Calculations on the V (bcc)/Ir (fcc) heterojunction with (110)/(111) interface planes (listed bottom to top, 15:14 surface-cell match, strain ≤ 1.8%, close-packed rows parallel) with r²SCAN (remark: an idealized interface) yield a lower vanadium net Bader charge per unit area of 7.5 e/nm² and an areal Bader charge density of the top Ir of -7.5 e/nm².